botallackite (Cu2O3H3Cl) was studied in r²SCAN+U+rVV10, where its number of 3p electrons per chlorine atom in filled states equals 5.7 and its centre of gravity of the occupied Cl 3p states with respect to the top of the valence band equals -1.69 eV. Within r2SCAN, tetragonal Al3GaPt4Y2 (P-4m2, tetragonal) is found to have a number of 4p electrons per gallium atom in filled states of 2.3, an occupied Ga 4p band centre relative to E_F of -3.55 eV, a number of 3p electrons per aluminum atom in filled states of 2.2 and an occupied Al 3p band centre relative to E_F of -3.54 eV. Within r²SCAN+rVV10, triclinic C16H12Cl4CuN2O5 (P-1, triclinic) is found to have a number of 2p electrons per carbon atom in filled states of 2.6, a centre of gravity of the occupied C 2p states with respect to the top of the valence band of -5.44 eV, a number of 2p electrons per oxygen atom in filled states of 4.8, a centre of gravity of the occupied O 2p states with respect to the top of the valence band of -3.60 eV, a number of 3p electrons per chlorine atom in filled states of 5.0 and a centre of gravity of the occupied Cl 3p states with respect to the top of the valence band of -2.97 eV. Within r2SCAN, SrTa2O6 (P4/mmm) is found to have a number of 5d electrons per tantalum atom in filled states of 2.3, a centre of gravity of the occupied Ta 5d states with respect to the top of the valence band of -3.93 eV, a number of 2p electrons per oxygen atom in filled states of 5.0 and a centre of gravity of the occupied O 2p states with respect to the top of the valence band of -2.46 eV. Within r2SCAN, tetragonal Sn3InNi4La2 (P-4m2, tetragonal) is found to have a number of 5d electrons per lanthanum atom in filled states of 2.2, an occupied La 5d band centre relative to E_F of -2.31 eV, a number of 4f electrons per lanthanum atom in filled states of 0.2, an occupied La 4f band centre relative to E_F of -1.56 eV, a number of 3d electrons per nickel atom in filled states of 8.9 and an occupied Ni 3d band centre relative to E_F of -1.64 eV. tetragonal Sn2AgY (P4/mmm, tetragonal) was studied in r2SCAN, where its number of 5p electrons per tin atom in filled states equals 2.7 and its occupied Sn 5p band centre relative to E_F equals -2.95 eV. Within r²SCAN+rVV10, triclinic C13H20BNO2 (P-1, triclinic) is found to have a number of 2p electrons per oxygen atom in filled states of 4.7, a centre of gravity of the occupied O 2p states with respect to the top of the valence band of -3.24 eV, a number of 2p electrons per nitrogen atom in filled states of 3.6 and a centre of gravity of the occupied N 2p states with respect to the top of the valence band of -5.96 eV. Within r2SCAN, tetragonal TaTi2Ge (P4/mmm, tetragonal) is found to have a number of 3d electrons per titanium atom in filled states of 2.9, an occupied Ti 3d band centre relative to E_F of -1.41 eV, a number of 5d electrons per tantalum atom in filled states of 4.1, an occupied Ta 5d band centre relative to E_F of -1.47 eV, a number of 4s electrons per germanium atom in filled states of 1.4 and an occupied Ge 4s band centre relative to E_F of -9.07 eV.